At the r²SCAN+rVV10 level, a (131)-oriented surface of YSc2Te in Cmcm, No. 63 shows a surface energy per unit area of 1.19 J/m^2. At the DFT-r2SCAN level, a (001)-oriented surface of Sc2Co3Si5 in C2/c, No. 15 shows a surface energy per unit area of 1.57 J/m^2. At the DFT-r2SCAN level, the (001) surface of CaPtAl6 in P4/mmm shows a surface energy per unit area of 1.14 J/m^2. According to r²SCAN+rVV10, a (101)-oriented surface of Hf2Sn in Pnma, No. 62 has a surface energy per unit area of 1.95 J/m^2. At the DFT-r2SCAN level, a (10-12)-oriented surface of Ti4GeN3 in P63/mmc, No. 194 shows a surface energy per unit area of 1.91 J/m^2. According to DFT-r2SCAN, a (110)-oriented surface of Rh3Cu in I4/mmm, No. 139 has a surface energy per unit area of 2.36 J/m^2. According to DFT-r2SCAN, the (010) surface of BaSrPb2O6 in Pmn21 has a surface energy per unit area of 0.96 J/m^2. According to DFT-r2SCAN, a (201)-oriented surface of Y2Zr3Si4 in P41212, No. 92 has a surface energy per unit area of 1.79 J/m^2. According to r²SCAN+rVV10, a (102)-oriented surface of As2OS2 in P4/nmm, No. 129 (remark: perhaps lowered by a distortion) has a surface energy per unit area of 0.22 J/m^2. According to DFT-r2SCAN, a (10-12)-oriented surface of BaCa2O3 in P-3m1, No. 164 has a surface energy per unit area of 0.50 J/m^2. At the r²SCAN+rVV10 level, a (110)-oriented surface of cubic InP in F-43m, No. 216 shows a surface energy per unit area of 0.85 J/m^2. Measurements on the (110) surface of InP (F-43m) find a surface energy of 0.86 J/m² (single crystal, (110) face, indentation bend fracture). At the r²SCAN+rVV10 level, a (0001)-oriented surface of Bi3InTe6 in R3m, No. 160 shows a surface energy per unit area of 0.16 J/m^2.